Relaxed structures from a DFT study of CCCHCC adsorbed on Al/Co-terminated CoAl(110) precovered with 3.3 I per nm²

They can include metastable forms and reference structures, such as a clean host or a free molecule. Learned potentials proposed many of the starting structures, and made any amorphous part.

A slab (Al32C5Co32HI3), relaxed in rev-vdW-DF2 with the first 32 atoms held:
73
Lattice="9.8332 0 0 -3.2777 9.2708 0 0 0 22.5" pbc="T T F"
Al 0 0 6
Co 2.458 0 6
Al 4.917 0 6
Co 7.375 0 6
Co -0.819 2.318 6
Al 1.639 2.318 6
Co 4.097 2.318 6
Al 6.555 2.318 6
Al -1.639 4.635 6
Co 0.819 4.635 6
Al 3.278 4.635 6
Co 5.736 4.635 6
Co -2.458 6.953 6
Al 0 6.953 6
Co 2.458 6.953 6
Al 4.917 6.953 6
Co 0.819 1.159 8.007
Al 3.278 1.159 8.007
Co 5.736 1.159 8.007
Al 8.194 1.159 8.007
Al 0 3.477 8.007
Co 2.458 3.477 8.007
Al 4.917 3.477 8.007
Co 7.375 3.477 8.007
Co -0.819 5.794 8.007
Al 1.639 5.794 8.007
Co 4.097 5.794 8.007
Al 6.555 5.794 8.007
Al -1.639 8.112 8.007
Co 0.819 8.112 8.007
Al 3.278 8.112 8.007
Co 5.736 8.112 8.007
Co 2.471 0.005 10.033
Al 4.911 0.013 9.99
Co 7.371 0.008 10.003
Co -0.806 2.307 10.013
Al 1.655 2.32 10.029
Co 4.097 2.326 10.036
Al 6.562 2.318 10.042
Co 0.818 4.638 9.991
Co 5.731 4.626 10.012
Al 8.194 4.621 9.993
Al 3.289 4.653 10.018
Al 4.902 6.939 10.01
Al -0.031 6.961 9.998
Co 2.45 6.955 10.008
Co 7.36 6.952 9.993
Al -3.274 9.27 10.028
Co -0.914 5.775 11.936
Co 0.8 1.18 11.996
Al 0.075 3.457 12.031
Co 7.408 3.517 11.994
Co 2.563 3.586 12.01
Al 6.535 5.785 12.001
Al 1.484 5.869 11.967
Al 3.292 8.124 11.999
Co 5.676 8.092 11.956
Co 0.79 8.157 12
Co 5.651 1.089 12.055
Al 8.166 1.17 12.084
Al 4.991 3.437 12.112
Co 4.076 5.761 12.114
Al -1.653 8.1 12.065
Al 3.237 1.219 12.159
C 2.587 4.858 13.376
C 1.77 9.251 13.366
C 1.51 8.02 13.834
I -1.361 4.545 14.196
C 2.13 5.771 14.175
I 5.294 7.013 14.252
I 1.468 0.983 14.484
C 1.869 6.999 14.736
H 2.134 7.229 15.773

A slab (Al32C5Co32HI3), relaxed in rev-vdW-DF2 with the first 32 atoms held:
73
Lattice="9.8332 0 0 -3.2777 9.2708 0 0 0 22.5" pbc="T T F"
Al 0 0 6
Co 2.458 0 6
Al 4.917 0 6
Co 7.375 0 6
Co -0.819 2.318 6
Al 1.639 2.318 6
Co 4.097 2.318 6
Al 6.555 2.318 6
Al -1.639 4.635 6
Co 0.819 4.635 6
Al 3.278 4.635 6
Co 5.736 4.635 6
Co -2.458 6.953 6
Al 0 6.953 6
Co 2.458 6.953 6
Al 4.917 6.953 6
Co 0.819 1.159 8.007
Al 3.278 1.159 8.007
Co 5.736 1.159 8.007
Al 8.194 1.159 8.007
Al 0 3.477 8.007
Co 2.458 3.477 8.007
Al 4.917 3.477 8.007
Co 7.375 3.477 8.007
Co -0.819 5.794 8.007
Al 1.639 5.794 8.007
Co 4.097 5.794 8.007
Al 6.555 5.794 8.007
Al -1.639 8.112 8.007
Co 0.819 8.112 8.007
Al 3.278 8.112 8.007
Co 5.736 8.112 8.007
Co 2.484 0.019 10.031
Al 4.935 0.027 9.991
Co -0.812 2.314 10.006
Al 6.545 2.307 10.014
Co 0.813 4.627 10.004
Al 3.276 4.643 10.002
Co 5.733 4.63 10.01
Al 8.188 4.618 10.016
Co -2.454 6.938 10.002
Al 4.928 6.941 10.023
Al -0.011 6.95 9.987
Co 2.457 6.958 9.994
Al -3.253 9.265 10
Co 4.107 9.264 10.006
Al 1.642 2.318 10.053
Co 4.077 2.309 10.055
Co 0.908 8.158 11.905
Co 0.788 1.117 11.997
Al 8.205 1.142 12.008
Co 7.363 3.425 11.962
Co 2.554 3.566 12.043
Co 4.129 5.731 12.009
Co -0.867 5.76 11.969
Al 1.52 5.837 11.987
Al -1.552 8.073 12.01
Co 5.804 8.136 11.973
Co 5.753 1.107 12.103
Al 0.046 3.453 12.097
Al 4.938 3.455 12.057
Al 6.541 5.789 12.088
Al 3.395 8.047 12.05
Al 3.194 1.232 12.301
C 4.425 0.148 13.387
C 2.814 4.848 13.35
C 2.874 6.094 13.744
C 1.758 8.23 13.652
I -3.138 9.149 14.213
I 6.683 2.363 14.252
C 2.542 7.346 14.377
I -0.747 5.532 14.495
H 2.947 7.597 15.364

A slab (Al32C5Co32HI3), relaxed in rev-vdW-DF2 with the first 32 atoms held:
73
Lattice="9.8332 0 0 -3.2777 9.2708 0 0 0 22.5" pbc="T T F"
Al 0 0 6
Co 2.458 0 6
Al 4.917 0 6
Co 7.375 0 6
Co -0.819 2.318 6
Al 1.639 2.318 6
Co 4.097 2.318 6
Al 6.555 2.318 6
Al -1.639 4.635 6
Co 0.819 4.635 6
Al 3.278 4.635 6
Co 5.736 4.635 6
Co -2.458 6.953 6
Al 0 6.953 6
Co 2.458 6.953 6
Al 4.917 6.953 6
Co 0.819 1.159 8.007
Al 3.278 1.159 8.007
Co 5.736 1.159 8.007
Al 8.194 1.159 8.007
Al 0 3.477 8.007
Co 2.458 3.477 8.007
Al 4.917 3.477 8.007
Co 7.375 3.477 8.007
Co -0.819 5.794 8.007
Al 1.639 5.794 8.007
Co 4.097 5.794 8.007
Al 6.555 5.794 8.007
Al -1.639 8.112 8.007
Co 0.819 8.112 8.007
Al 3.278 8.112 8.007
Co 5.736 8.112 8.007
Al 0.007 0.005 10.034
Co 2.476 0.004 10.022
Co 7.38 0.008 10.012
Co -0.808 2.315 10.003
Al 1.657 2.327 10.021
Co 4.106 2.317 10.034
Al 6.572 2.327 10.028
Co 0.818 4.638 10.006
Al 3.265 4.613 10.007
Co 5.728 4.63 9.997
Al 8.178 4.634 9.998
Co 2.447 6.946 10.009
Al 4.909 6.95 10.012
Al -0.024 6.961 10.014
Co 7.358 6.96 10.006
Al 1.648 9.263 9.986
Co 5.699 1.103 12.011
Co 0.846 1.217 11.976
Al 0.009 3.48 12
Co 7.408 3.522 12.001
Co 4.048 5.665 11.95
Co -0.916 5.77 11.959
Al 6.474 5.811 12.049
Al 1.487 5.858 12.011
Co 0.828 8.149 12.036
Al 3.349 8.087 12.021
Co 5.739 8.108 12.009
Al 3.307 1.159 12.063
Al 8.185 1.178 12.086
Al 4.999 3.436 12.092
Al -1.633 8.106 12.063
Co 2.512 3.541 12.19
C 2.823 5.054 13.346
C 5.106 0.041 13.354
C 1.63 8.083 13.85
I -1.522 4.64 14.227
C 2.395 5.894 14.234
I 1.782 2.011 14.26
I 5.6 8.12 14.544
C 2.093 7.119 14.771
H 2.388 7.405 15.784

A slab (Al32C5Co32HI3), relaxed in rev-vdW-DF2 with the first 32 atoms held:
73
Lattice="9.8332 0 0 -3.2777 9.2708 0 0 0 22.5" pbc="T T F"
Al 0 0 6
Co 2.458 0 6
Al 4.917 0 6
Co 7.375 0 6
Co -0.819 2.318 6
Al 1.639 2.318 6
Co 4.097 2.318 6
Al 6.555 2.318 6
Al -1.639 4.635 6
Co 0.819 4.635 6
Al 3.278 4.635 6
Co 5.736 4.635 6
Co -2.458 6.953 6
Al 0 6.953 6
Co 2.458 6.953 6
Al 4.917 6.953 6
Co 0.819 1.159 8.007
Al 3.278 1.159 8.007
Co 5.736 1.159 8.007
Al 8.194 1.159 8.007
Al 0 3.477 8.007
Co 2.458 3.477 8.007
Al 4.917 3.477 8.007
Co 7.375 3.477 8.007
Co -0.819 5.794 8.007
Al 1.639 5.794 8.007
Co 4.097 5.794 8.007
Al 6.555 5.794 8.007
Al -1.639 8.112 8.007
Co 0.819 8.112 8.007
Al 3.278 8.112 8.007
Co 5.736 8.112 8.007
Al 0.007 0.007 10.031
Co 2.467 0 10.005
Co 7.384 0.002 10.02
Al 1.62 2.331 9.981
Co 4.1 2.309 10.005
Al 6.544 2.294 10.001
Co 9.006 2.326 10.03
Co 0.809 4.64 10.03
Al 3.273 4.626 10.031
Co 5.729 4.622 10
Al 8.18 4.646 10.016
Co 2.459 6.944 10.02
Al 4.932 6.943 10.003
Co -2.448 6.964 10
Al 0.018 6.972 10.001
Al 1.652 9.261 10.023
Co 7.227 3.412 11.949
Co -0.808 5.956 11.949
Al 3.273 1.163 11.958
Co 0.901 1.278 12.008
Co 2.373 3.361 12.008
Al 4.818 3.498 12.05
Al 6.628 5.743 12.04
Co 4.163 5.819 11.995
Co 5.735 8.041 11.996
Al 3.32 8.083 12.02
Co 5.768 1.074 12.126
Al 8.308 1.096 12.051
Al -0.223 3.634 12.087
Al 1.736 5.709 12.051
Co 0.91 8.111 12.127
Al -1.692 8.198 12.05
C 4.495 0.299 13.342
C 0.911 2.832 13.371
C 1.98 2.079 13.632
I 7.035 2.308 14.245
I 0.17 6.505 14.245
I 4.912 6.956 14.25
C 3.809 0.787 14.333
C 2.751 1.535 14.723
H 2.468 1.737 15.759

A slab (Al32C5Co32HI3), relaxed in rev-vdW-DF2 with the first 32 atoms held:
73
Lattice="9.8332 0 0 -3.2777 9.2708 0 0 0 22.5" pbc="T T F"
Al 0 0 6
Co 2.458 0 6
Al 4.917 0 6
Co 7.375 0 6
Co -0.819 2.318 6
Al 1.639 2.318 6
Co 4.097 2.318 6
Al 6.555 2.318 6
Al -1.639 4.635 6
Co 0.819 4.635 6
Al 3.278 4.635 6
Co 5.736 4.635 6
Co -2.458 6.953 6
Al 0 6.953 6
Co 2.458 6.953 6
Al 4.917 6.953 6
Co 0.819 1.159 8.007
Al 3.278 1.159 8.007
Co 5.736 1.159 8.007
Al 8.194 1.159 8.007
Al 0 3.477 8.007
Co 2.458 3.477 8.007
Al 4.917 3.477 8.007
Co 7.375 3.477 8.007
Co -0.819 5.794 8.007
Al 1.639 5.794 8.007
Co 4.097 5.794 8.007
Al 6.555 5.794 8.007
Al -1.639 8.112 8.007
Co 0.819 8.112 8.007
Al 3.278 8.112 8.007
Co 5.736 8.112 8.007
Al 6.555 2.318 9.931
Co 7.372 0.003 9.99
Al 1.639 2.318 9.999
Co 4.101 2.317 9.99
Co 9.01 2.319 9.99
Al -1.633 4.644 10.007
Al 3.269 4.641 10.023
Co 5.738 4.632 9.99
Co 0.799 4.66 10.047
Co -2.429 6.943 10.047
Co 2.429 6.964 10.047
Al 4.916 6.953 9.999
Co -0.8 9.247 10.047
Al -3.27 9.265 10.022
Al 1.632 9.262 10.007
Al 0 6.953 10.103
Co 5.79 1.245 11.929
Co 7.311 3.396 11.929
Al 8.262 1.111 12.01
Co 0.853 1.188 11.991
Al 3.278 1.219 12.015
Al -0.002 3.417 12.016
Co 2.422 3.449 11.992
Al 4.846 3.526 12.013
Co 4.111 5.837 11.992
Al 6.498 5.774 12.015
Al 3.334 8.134 12.016
Co 5.719 8.071 11.991
Al 1.684 5.763 12.051
Al -1.686 8.146 12.051
Co -1.05 5.468 12.344
Co 1.05 8.438 12.344
C 5.171 0.321 13.482
C 7.976 4.289 13.482
C 5.891 1.334 13.941
C 7.261 3.272 13.941
I -0.011 6.961 14.157
I 1.64 2.315 14.251
I 4.919 6.953 14.251
C 6.585 2.297 14.672
H 6.598 2.288 15.768

A slab (Al32Co32I3), relaxed in rev-vdW-DF2 with the first 32 atoms held:
67
Lattice="9.8332 0 0 -3.2777 9.2708 0 0 0 22.5" pbc="T T F"
Al 0 0 6
Co 2.458 0 6
Al 4.917 0 6
Co 7.375 0 6
Co -0.819 2.318 6
Al 1.639 2.318 6
Co 4.097 2.318 6
Al 6.555 2.318 6
Al -1.639 4.635 6
Co 0.819 4.635 6
Al 3.278 4.635 6
Co 5.736 4.635 6
Co -2.458 6.953 6
Al 0 6.953 6
Co 2.458 6.953 6
Al 4.917 6.953 6
Co 0.819 1.159 8.007
Al 3.278 1.159 8.007
Co 5.736 1.159 8.007
Al 8.194 1.159 8.007
Al 0 3.477 8.007
Co 2.458 3.477 8.007
Al 4.917 3.477 8.007
Co 7.375 3.477 8.007
Co -0.819 5.794 8.007
Al 1.639 5.794 8.007
Co 4.097 5.794 8.007
Al 6.555 5.794 8.007
Al -1.639 8.112 8.007
Co 0.819 8.112 8.007
Al 3.278 8.112 8.007
Co 5.736 8.112 8.007
Al 0 0.001 10.01
Co 2.465 0.007 9.998
Co -0.816 2.327 9.998
Al 1.638 2.317 10.024
Co 4.104 2.311 9.995
Al 6.548 2.325 10.016
Co 0.81 4.64 9.995
Al 3.278 4.636 9.999
Co 5.746 4.633 9.995
Al 0.009 6.948 10.015
Co 7.372 6.946 9.998
Co 2.452 6.962 9.995
Al 4.918 6.956 10.024
Co 4.091 9.266 9.998
Al 4.917 0.001 10.057
Al -1.639 4.637 10.058
Co 2.456 3.477 11.924
Co 4.099 5.799 11.924
Co 0.802 1.138 12.003
Co 5.768 1.202 12.004
Al 8.194 1.161 11.983
Co 7.349 3.437 12.005
Co -0.793 5.842 12.004
Al -1.64 8.115 11.983
Co 0.787 8.075 12.003
Co 5.752 8.138 12.003
Al 3.287 1.167 12.1
Al 0.004 3.491 12.1
Al 4.852 3.525 12.083
Al 1.703 5.751 12.083
Al 6.553 5.786 12.1
Al 3.267 8.107 12.099
I 0 0.002 14.21
I 6.528 2.341 14.24
I 0.034 6.935 14.24
